Task: estimate the HSE06 with spin-orbit coupling where it matters, at 300 K result for rhombohedral CaScZnGaAs2O2 in R3m (carriers: electrons).
Answer: m*_DOS,e (HSE06) 1.66 m_0

Task: estimate the r²SCAN+rVV10 result for the (0001) surface plane of rhombohedral Pd3Te4 in R-3m.
Answer: surface energy per unit area 0.36 J/m²

Q: What does r²SCAN+U give for NiTa2O6 in P42/mnm (temperature: 300)?
A: The relative weight of four-phonon processes in the scattering of heat-conducting phonons at room temperature (r2SCAN+U Boltzmann transport) is 14.0 % and the thermal-conductivity-weighted median phonon mean free path Λ50 at room temperature (Boltzmann transport, r2SCAN with Hubbard U) is 16.7 nm.

Task: estimate the r²SCAN+rVV10 result for Be5Te4S in P21.
Answer: D_calc 4.74 g/cm³, energy above the convex hull of competing phases 42 meV per atom and cohesive energy per atom 3.83 eV per atom